Calculated properties

compound  system  functional  remark  result
gas-phase reaction BMe2(SH) → BMe2 + SH  -  PBE0-D3(BJ)  -  B-S distance to the leaving ligand in the reactant 1.796 Å; total Wiberg-Mayer bond order to the leaving ligand 1.36; relaxed force constant of the bond that breaks 313 N/m; Bader charge on the leaving ligand in the reactant -0.63 e; electronic dissociation energy to unrelaxed fragments 470 kJ/mol
substrate-free (-201) film of beta-Ga2O3 (C2/m) made up of 6 cationic layers  indexed on a 12.2 × 3.0 × 5.8 Å cell, 2×1 cell, with 2 × (O replaced by 2 F) on each face per 45 Å² cell  one-shot HSE06 on r2SCAN+rVV10 orbitals and geometries  this method missed its lab check; the k-mesh can miss a band edge  ionisation energy (from the bulk band edge, mean of both faces) 9.36 eV